Task: estimate the r2SCAN on r2SCAN+rVV10 geometries result for an Al atom (bonded to 2 C, and to 2 Ni of the surface) of intact adsorbed AlHMe2 on clean NiAl(110) (coverage 1.08 per nm²) (remark: partly dissociated, with a bond stretched by over 18%).
Answer: ground-state Bader charge of Al 2.12 e, QTAIM charge of Al in the presence of the core hole, including the hole's charge 1.41 e and screening electrons gained by the adsorbate with the core hole (Bader count, which overstates charge transfer) 1.36